hybrid DFT (HSE06) run on Cr4FeCuS8 (space group F-43m, no. 216), (110) facet, top layer a half layer of Cr2S4, then CuFeCr2S4, from the bulk band edges finished: ionization potential (IP) = 6.11 eV
DFT (r2SCAN) run on La3Ag (space group P4/mmm), (102) surface, ending in La over LaAg finished: Δz of surface La (positive away from the slab center) = 0.14 Å
r²SCAN+rVV10 with HSE06 band edges run on Al2CuAgTe4 (space group I-42m, no. 121), fluorine replacing tellurium, in the growth limit that most favours this defect finished: formation energy E_f of the defect with charge +1 for a Fermi level at the top of the valence band = 2.03 eV, formation energy E_f of the defect with charge 0 for a Fermi level at the top of the valence band = 3.05 eV, formation energy E_f of the defect with charge -1 for a Fermi level at the top of the valence band = 3.37 eV
hybrid DFT (HSE06) run on potassium calcium trifluoride (space group Pnma, no. 62), sulfur replacing fluorine, 8d site (0.21, 0.54, 0.71) (remark: further charges may be stable) finished: (-/0) level relative to the valence band maximum = 4.98 eV, (-/0) level's depth below the conduction band minimum = 3.99 eV
DFT (r2SCAN) run on niobium(IV) oxide (space group C2/m, no. 12), (20-1) facet, top layer NbO, then O finished: azimuthally averaged tensile surface stress = -0.8 N/m
r²SCAN+rVV10 with HSE06 band edges run on K2NiF4-type ZrBa2S4, barium self-interstitial (remark: further charges may be stable; The perfect crystal gains by a distortion that a defect or a carrier set off in another calculation, so it is probably unstable at 0 K, and these numbers are for the undistorted form) finished: (+/2+) level relative to the valence band maximum = 1.34 eV, (+/2+) level's depth below the conduction band minimum = 0.01 eV, (0/+) level relative to the valence band maximum = 1.35 eV, (0/+) level's depth below the conduction band minimum = 0.00 eV
DD-RSH-CAM run on YAB (yttrium aluminium borate) (space group R32, no. 155), silicon replacing aluminum finished: (0/+) level relative to the valence band maximum = 7.88 eV, (0/+) level's depth below the conduction band minimum = 1.76 eV, (-/0) level relative to the valence band maximum = 7.94 eV, (-/0) level's depth below the conduction band minimum = 1.70 eV
r²SCAN with HSE06 band edges run on beta-trilithium tantalate, interstitial hydrogen atom, in the growth limit that most favours this defect finished: formation energy E_f of the defect with charge +1 for a Fermi level at the top of the valence band = -2.11 eV, formation energy E_f of the defect with charge 0 for a Fermi level at the top of the valence band = 3.27 eV, formation energy E_f of the defect with charge -1 for a Fermi level at the top of the valence band = 7.19 eV
r²SCAN+rVV10 run on La2Se2S (space group Cmc21), (100) surface, ending in La2Se2S over La2Se2S, from the bulk band edges finished: ionization potential (IP) = 4.20 eV
r²SCAN with HSE06 band edges run on AlGaCu2O4 (space group P-3m1, no. 164), gallium on the copper site, in the growth limit that most favours this defect (remark: further charges may be stable) finished: formation energy for E_F in the middle of the band gap = 3.31 eV
DFT (r2SCAN) run on olivine-type Mg2GeS4, (100) facet, top layer Mg, then 2 S finished: γ_surf = 0.47 J m-2
hybrid DFT (HSE06) run on cubic strontium hafnium oxide, (100) facet, top layer HfO2, then SrO, from the bulk band edges finished: ionization potential (IP) = 5.78 eV
PBE0 run on tetragonal rutile tin(IV) oxide, interstitial hydrogen atom neighboring zinc replacing tin (remark: the host may rearrange around Zn_Sn–H_i(+1)) finished: (0/+) level relative to the valence band maximum = 1.10 eV
hybrid DFT (HSE06) run on beta-trisilicon tetranitride, missing nitrogen atom neighboring boron replacing silicon (remark: shallow levels aren't counted) finished: max. stable charge state = 2 e
r²SCAN+rVV10 with HSE06 band edges run on thallium bismuth disulfide (space group R-3m, no. 166), sulfur self-interstitial, in the growth limit that most favours this defect finished: formation energy E_f of the defect with charge -2 for a Fermi level at the top of the valence band = 2.72 eV
hybrid DFT (HSE06) run on Bi2Pd4Zr3Sb2 (space group I-42m, no. 121), (101) facet, top layer Bi, then Pd, from the bulk band edges finished: CBM depth below vacuum = 3.97 eV